PET-OMAD-S (machine-learned potential) run on hexagonal Ge₃P₄ (P6₃/m) finished: energy of formation = 0.23 eV/atom
PBEsol run on (101) tetragonal Na₂Au surface (I4/mcm), 6.6 Å film finished: surface energy = 0.40 J/m2
PBEsol run on Cd2PI (P3m1), neutral Cd vacancy (4-fold site), 36-atom cell finished: largest shift of a host atom = 0.294 Å
rev-vdW-DF2 run on 2H-WSSe (P6₃mc) finished: volume = 19.2 Å³/atom